Simulation summary

formula & symmetry & method & energy of formation [eV per atom] \\
\hline
perovskite CrScO3 & - & DFT (PBE) & -2.72 \\
BaCoO3 & R-3m & DFT (r2SCAN) & -1.98 \\